SnGeSi14 (P-42m), neutral Ge-on-Si antisite (site 4 of 5), 32-atom cell, from the pure elements by LDA (remark: doubtful: it includes the strain energy of another functional's geometry) -> formation enthalpy -0.01 eV